We ran r2SCAN on Ca₂O₂F₂ (space group P3̄m1) and found that its formation energy is -3.11 eV/atom.
When HfS₂ (space group P3̄m1) is calculated with r2SCAN, the Fröhlich coupling α of the electrons is 1.80, the binding of the electrons' large polaron is 64.1 meV, the mean energy of the longitudinal polar phonons is 35 meV, the electronic permittivity behind the polarons is 6.96 and the static permittivity behind the polarons is 24.8.
We ran r2SCAN on Li₃B₂ (space group P6₃/mmc) and found that its resistivity at 300 K of a square wire 8 nm wide in r2SCAN is 20.6 μΩ cm.
We ran PBEsol on TcPtB (space group R-3m) and found that its magnetic moment is 0.00 μB/atom.